When hawleyite (CdS) (pressurized to 4 GPa) is calculated with DFT-LDA, the computed band gap is 1.04 eV. In the lab, CdS (sphalerite, F-43m) at ambient pressure shows a band gap of 2.42 eV (298 K).